DFT results

an In3CuAgAu(110) slab (C2/m, #12) (4.7 Å film) was studied in DFT (r2SCAN), where its mean NN distance equals 2.703 angstrom, its z_max − z_min of the slab's atomic positions equals 3.227 angstrom and its minimum distance between any two atoms equals 2.479 angstrom.